Simulation summary

| crystal | symmetry | functional | result |
|---|---|---|---|
| Mn$_3$Fe$_3$Co$_2$Ni$_4$ | Pmm2 | DFT (r2SCAN) | total magnetic moment per atom 2.32 μ_B/atom |
| Al (110)/TlBr (110) stack | - | r2SCAN+rVV10 | shortest interatomic distance across the interface 2.56 angstrom; interface dipole 0.317 eV |
| Ge$_2$Si$_2$O$_7$ | C2 | hybrid DFT (HSE06) | theoretical minimum direct energy gap 4.64 eV; theoretical band gap including spin-orbit coupling 4.48 eV |
| Zn2Mn3Cr3VSbS8 | P31m | DFT (r2SCAN) | calculated density 4.71 g/cm^3; E$_{coh}$ 3.77 eV per atom; density of states at the Fermi level 0.103 per eV per atom |
| Fm-3m SrS(100) on I-42d CuInTe2(110) | - | r2SCAN+rVV10 | interface separation energy 0.452 J m⁻²; shortest interatomic distance across the interface 2.27 angstrom; interface dipole -1.34 eV |
| WS$_2$ (0001)/hexagonal MoTe$_2$ (0001) stack | - | r2SCAN+rVV10 | interface separation energy 0.321 J m⁻²; shortest interatomic distance across the interface 3.67 angstrom; interface dipole 0.0500 eV |
| AlF$_3$ (0001)/CdF$_2$ (111) stack, lattice match 2 | - | r2SCAN+rVV10 with HSE06 band edges | valence band step from CdF$_2$ to AlF$_3$ -1.39 eV; conduction band step from CdF$_2$ to AlF$_3$ 4.13 eV |
| Cd$_3$TeS$_2$ | Fdd2 | r2SCAN+rVV10 | shear modulus 15 GPa; E-modulus 42 GPa |